{"compound": "Mo2Cu2Te5", "space_group": "R-3, No. 148", "method": "r2SCAN+rVV10", "theoretical density [g cm⁻³]": 6.63, "energy above the convex hull of competing phases [meV per atom]": 129, "E_coh per atom [eV per atom]": 3.74, "DOS(EF) [per eV per atom]": 0.52}